Simulation summary

NbSn3S8 (P-3m1, #164); r2SCAN+rVV10 (remark: doubtful: it includes the strain energy of another functional's geometry); E_f -0.69 eV/atom
Ca6MgCd3In2 (I4mm, #107); PBEsol; compression modulus 35 GPa